Simulation summary

formula & space group & system & functional & remark & result \\
\hline
monoclinic magnesium tin oxide (Mg$_{2}$Sn$_{3}$O$_{8}$) & C2/m & - & SevenNet-l3i5 (machine-learned potential) & - & cell volume per atom 12.9 A^3/atom \\
trigonal Zn$_{3}$HgS$_{2}$Se$_{2}$ & P3m1 & - & AM05+U & - & cell volume per atom 22.1 A^3/atom \\
Hf2VMoGa2 & P-4m2 & - & LDA & - & cell volume per atom 16.3 A^3/atom \\
monoclinic La$_{3}$P$_{2}$Se & C2/m & - & SevenNet-0 (machine-learned potential) & - & frequency of the highest optical mode at Γ in the computed cell 261.4 cm⁻¹ \\
KInCl4 & I41/a & - & r2SCAN & - & electron effective mass 0.60 m_e \\
cubic Li$_{3}$SbS$_{4}$ & P$\bar{4}$3m & +1% biaxial strain in (001), no Poisson relaxation & HSE06 & - & calculated E$_{g}$ (direct) 2.451 eV \\
Ba2La2Te3S & Cm & - & PBEsol & - & bulk modulus B 49 GPa \\
Al4NP3 & Amm2 & - & PBEsol & - & min. optical phonon freq. at Γ (imag. as negative) 91.64 cm⁻¹ \\
K2MgSiS4 & I-42m & - & PET-OMAD-S (machine-learned potential) & - & ΔE$_{f}$ -1.20 eV/atom \\
orthorhombic Ga$_{4}$PAsSb$_{2}$ & Pmm2 & - & SevenNet-0 (machine-learned potential) & - & ΔE$_{f}$ -0.22 eV/atom \\
tetragonal magnesium zinc telluride (MgZnTe$_{2}$) & I$\bar{4}$2d & +1% biaxial strain in (110), no Poisson relaxation & HSEsol+SOC & - & min. optical phonon freq. at Γ (imag. as negative) 57.42 cm⁻¹ \\
tetragonal Y$_{2}$SiS & P4/mmm & same cell size and shape as Y$_{2}$SiSe & PBEsol & without LO-TO splitting & ω$_{max}$(Γ) 290 cm⁻¹ \\
orthorhombic yttrium nickel zinc silicide (Y$_{2}$NiZnSi$_{2}$) & Pmm2 & - & HSE06 & doubtful: it includes the strain energy of another functional's geometry & ΔE$_{f}$ -0.78 eV/atom \\
orthorhombic indium gallium nitride (InGa$_{2}$N$_{3}$) & Imm2 & +1% biaxial strain parallel to (100) & HSE06 & - & calculated electronic band gap 1.75 eV \\
orthorhombic lead strontium sulfide (Pb$_{2}$SrS$_{3}$) & Immm & - & LDA & - & calculated E$_{g}$ (direct) 1.294 eV \\
Pb2Sn2HgS5 & Cm & - & r2SCANh & - & calculated E$_{g}$ (direct) 1.181 eV \\
Mg6ZnGa & Pm-3 & - & PBEsol & - & bulk modulus B 43 GPa \\
tetragonal intermetallic TaNb$_{5}$Fe$_{2}$ & I4/mmm & - & HSE06 & - & C$_{44}$ -56.55 GPa; highest spin moment of any atom 2.796 μ_B \\
trigonal hafnium zirconium tin selenide (HfZrSnSe$_{6}$) & P312 & -1.5% biaxial strain parallel to (0001) & vdW-DF-C09 & - & min. optical phonon freq. at Γ (imag. as negative) 26.17 cm⁻¹ \\
monoclinic lanthanum gallium selenide (LaGaSe$_{2}$) & P2$_{1}$ & - & PBEsol & - & transverse sound velocity v$_{t}$ of the polycrystalline aggregate 2.422 km s⁻¹; elastic Debye temperature θ$_{D}$ 277.3 K \\
orthorhombic intermetallic Sc$_{2}$Pd$_{2}$AgAu & Amm2 & - & WC & - & density of states within about 0.2 eV of the Fermi energy 0.604 states/eV per atom \\
CsH2PO3S & Cm & - & TPSS & doubtful: it includes the strain energy of another functional's geometry & ΔE$_{f}$ -1.49 eV/atom \\
tetragonal Ga$_{2}$Se$_{2}$Te & I4$_{1}$md & -3% biaxial strain parallel to (110) & HSE06 & - & perpendicular strain ε$_{⊥}$ along the (110) normal 2.218 % \\
hexagonal TiClI$_{3}$ & P6$_{3}$mc & P = 6 GPa & r2SCANh & - & calculated E$_{g}$ (direct) 2.027 eV \\